compound & symmetry & method & result \\
\hline
Pb$_{4}$S$_{3}$ & R$\bar{3}$m & r²SCAN & density of states N(E) averaged over approximately E$_{F}$ ± 0.2 eV 0.323 states/eV per atom; polycrystalline shear modulus in the Voigt-Reuss-Hill approximation 14.69 GPa; E$_{VRH}$ 39.78 GPa; elastic constant C$_{11}$ 63.19 GPa; elastic constant C$_{12}$ 27.40 GPa; elastic constant C$_{13}$ 41.59 GPa \\
Pt$_{2}$S$_{2}$Se$_{4}$Ti & P$\bar{3}$m1 & vdW-DF-cx & density of states N(E) averaged over approximately E$_{F}$ ± 0.2 eV 0.300 states/eV per atom \\